formula	symmetry	system	functional	result
PtMoHf2	P4/mmm	vanadium dopant on a Hf site, 1-in-16 replacement	r2SCAN	density of electronic states g(E) within roughly 0.4 eV on either side of the Fermi level 0.614 states/eV per atom
W2SeTe3	P2/m	2D form, N = 4 layers	rev-vdW-DF2	calculated minimum vertical band gap 1.006 eV
SrBaTe2	R3m	-	r2SCAN+D4	calculated max. energy gap near EF 2.096 eV; calculated E_gap (HOMO-LUMO) 2.096 eV
Al3Ga5Se7S	P3m1	P_Se (site 3 of 7), 3.57% P-doped	r2SCAN+D3(BJ)	cell parameter a 3.734 angstrom; unit cell dimension c 31.98 angstrom; average distance from the dopant site to its 3 nearest neighbors 2.313 angstrom; change in average atomic volume -0.484 %
HfPtGe	P-62m	-	r2SCAN	cell parameter a 6.722 angstrom; unit cell dimension c 3.890 angstrom; volumetric mass density 14.60 g/cm³; mean distance to the closest neighbouring atom 2.610 angstrom; smallest interatomic separation 2.506 angstrom
Ba5Se2S2Te	Cm	-	PET-OMAD-S (machine-learned potential)	G_VRH 20.87 GPa; Young's modulus E in the Hill approximation 53.02 GPa; ω_max(Γ) of the simulation cell 186.1 cm-1; excess enthalpy over a mechanical mixture of I4/m Ba5Se4Te and I4/m Ba5S4Te 3.020 meV per atom; polycrystalline Poisson's ratio ν (Hill average) 0.270; speed of sound (longitudinal, polycrystalline) 3.685 km s⁻¹
CuTi10Sb5	C2	neutral H_i, 32-atom host supercell	HSE06	density of electronic states g(E) within roughly 0.4 eV on either side of the Fermi level 0.543 states/eV per atom
Hg2Cd2Se3Te	R3m	S_Te, 1-in-4 replacement	r2SCAN	cell parameter a 4.409 angstrom; unit cell dimension c 43.03 angstrom; average distance from the dopant site to its 4 nearest neighbors 2.578 angstrom; change in average atomic volume -2.001 %